According to PET-OMat-S (machine-learned potential), TiWMoAl₅ (P4/mmm, #123) has a mean atomic volume of 15.6 Å³ per atom.